DFT results

At the r²SCAN+rVV10 level, RbYHgTe3 (Cmcm) shows a hole eff. mass (a direction) of 0.18 m₀, a mh* along c of 1.0 m₀ and a hole effective mass along [010] of 2.0 m₀. According to r²SCAN, rhombohedral NbCu3SeS3 (R3m) has a hole effective mass in the ab plane of 0.96 m₀ and a mh* along c of 0.95 m₀. According to r²SCAN, monoclinic PbKRbO3 (C2/c) has a hole effective mass perpendicular to the ab plane of 2.1 m₀, a hole eff. mass (a direction) of 11 m₀ and a hole effective mass along [010] of 17 m₀. According to r²SCAN, monoclinic CaB2S4 (Cc) has an effective mass of holes in the [101] direction of 1.1 m₀, a hole effective mass along [010] of 2.0 m₀ and an effective mass of holes at an angle of 3° to [10−1] of 4.5 m₀. According to r²SCAN, orthorhombic ZrBa3F10 (Cmcm) has a mh* along c of 8.5 m₀, a hole eff. mass (a direction) of 17 m₀ and a hole effective mass along [010] of 31 m₀. According to r²SCAN, NaCd2Zn2As3 (R-3m) has a hole effective mass in the ab plane of 0.37 m₀ and a mh* along c of 19 m₀. At the r²SCAN+rVV10 level, rhombohedral NH7F4 (R3c) shows a hole effective mass in the ab plane of 44 m₀ and a mh* along c of 5.3 m₀. At the r²SCAN level, triclinic Bi9LaBa10O30 (P-1) shows a hole eff. mass (10° from a) of 0.64 m₀, an effective mass of holes at an angle of 14° to [1−1−1] of 0.73 m₀ and an effective mass of holes at an angle of 11° to [01−1] of 2.2 m₀. At the r²SCAN+rVV10 level, triclinic C9H9Br3 (P-1) shows a hole effective mass at 24° from the a* axis of 4.0 m₀, a hole eff. mass (8° from c) of 4.6 m₀ and a hole effective mass mh* at 9° from the b* axis of 18 m₀. At the r²SCAN level, Y2AgAuO4 (P-6m2) shows a hole effective mass in the ab plane of 0.89 m₀. At the r²SCAN level, rhombohedral PbK2TeO6 (R3) shows a hole effective mass in the ab plane of 16 m₀ and a mh* along c of 38 m₀. At the r²SCAN level, hexagonal Al2SrO4 (P6122) shows a hole effective mass in the ab plane of 5.1 m₀ and a mh* along c of 2.4 m₀. According to r²SCAN, Na3Mg2SbSe6 (C2/m) has a hole effective mass along [010] of 0.59 m₀, a hole eff. mass (a direction) of 0.59 m₀ and a hole effective mass perpendicular to the ab plane of 5.6 m₀. According to r²SCAN+rVV10, orthorhombic Ca5As4 (Cmce) has a mh* along c of 0.40 m₀, a hole effective mass along [010] of 0.61 m₀ and a hole eff. mass (a direction) of 2.8 m₀. At the r²SCAN level, monoclinic AuBaO2 (C2/m) shows an effective mass of holes at an angle of 2° to [101] of 0.93 m₀, a hole effective mass along [010] of 1.3 m₀ and a hole eff. mass (29° from c) of 1.9 m₀. According to r²SCAN+U, rhombohedral UHg2CsI6 (R-3) has a hole effective mass in the ab plane of 3.7 m₀ and a mh* along c of 3.2 m₀. At the r²SCAN+rVV10 level, monoclinic NpY2K2S6 (C2/m) shows a hole eff. mass (a direction) of 3.8 m₀ and a hole effective mass along [010] of 33 m₀. According to r²SCAN+U+rVV10, tetragonal CoK3Br5 (I4/mcm) has a hole effective mass in the ab plane of 3.0 m₀ and a mh* along c of 18 m₀. At the r²SCAN+rVV10 level, BaBi2F12 (P1) shows a hole effective mass at 12° from the b axis of 12 m₀ and a hole effective mass at 25° from the a* axis of 25 m₀. At the r²SCAN level, trigonal KAlSe2O8 (P-3) shows a hole effective mass in the ab plane of 4.1 m₀ and a mh* along c of 3.1 m₀. At the r²SCAN level, tetragonal Cd2AcNaO4 (I4/mmm) shows a hole effective mass in the ab plane of 0.49 m₀ and a mh* along c of 18 m₀. According to r²SCAN+rVV10, BaSeCl (Immm) has a hole eff. mass (a direction) of 1.1 m₀ and a hole effective mass along [010] of 1.1 m₀. According to r²SCAN+rVV10, monoclinic C8H8Cl2N2 (P21/c) has a hole eff. mass (2° from a) of 4.7 m₀ and a hole effective mass along [010] of 22 m₀. According to r²SCAN+U+rVV10, CsPbVBr6 (C2) has a hole effective mass along [010] of 2.0 m₀, a hole effective mass at 12° from the a* axis of 4.2 m₀ and a hole eff. mass (12° from c) of 7.8 m₀.